{"formula": "Ag8Zn4MnSc3F28", "sg": "Pm", "case": "anion: F", "xc": "r²SCAN", "hydrolysis reaction energy ΔE for HF generation [eV per H₂O]": 0.18}